Computed values

* InMg (Pmma): DFT-r2SCAN Fermi-level density of states 0.32 per eV per atom
* CsLuCuSe3 (P21/m): r2SCAN+rVV10 Fermi-level density of states 0.55 per eV per atom
* Zn₄Mn (C2/m): DFT-r2SCAN Fermi-level density of states 0.31 per eV per atom
* NdCo2Al8 (Pbam): DFT-r2SCAN Fermi-level density of states 0.36 per eV per atom
* Al₃Pd₂Sr (P6/mmm): DFT-r2SCAN Fermi-level density of states 0.42 per eV per atom
* CuY₂Ge₂ (C2/m): DFT-r2SCAN Fermi-level density of states 0.42 per eV per atom
* Zr3InS (Cmcm): DFT-r2SCAN Fermi-level density of states 0.58 per eV per atom
* ordered AuGa₀.₅Al₀.₅ (P2₁/c): DFT-r2SCAN Fermi-level density of states 0.32 per eV per atom
* Al₁₂CuSc₄ (Im3̄m): DFT-r2SCAN Fermi-level density of states 0.35 per eV per atom
* PdSc₂Si₃ (P6/mmm): DFT-r2SCAN Fermi-level density of states 0.46 per eV per atom
* Mn₄GeSe₈ (F4̄3m): DFT-r2SCAN Fermi-level density of states 0.35 per eV per atom
* Ta2IrPd6 (C2/m): DFT-r2SCAN Fermi-level density of states 0.52 per eV per atom